Calculations on orthorhombic In$_{5}$AlAs$_{2}$P$_{4}$ in No. 25 with WC (remark: doubtful: it includes the strain energy of another functional's geometry) yield an energy of mixing from In5AlP6 and In5AlAs6 in the Pmm2 structure of 2.281 meV/atom.